Calculations on ScInSi₂O₇ in C2 (+2% biaxial strain in the (010) plane) with PBE0 yield a computed lowest direct band-gap energy E_dir of 6.138 eV.